Simulation summary

With rMGGAC, we obtain for CS2 in P42/mnm a computed band gap of 3.7 eV.
With hybrid DFT (HSE06), we obtain for PbCoGdSi2 in Aem2, No. 39 (external pressure of 7.5 GPa) a near-Fermi-level density of states (DOS, window half-width ≈ 0.2 eV) of 0.278 states/eV per atom, a spin polarisation of the electronic states near the Fermi level of 2.65 % and a maximum local spin moment of 7.078 μB.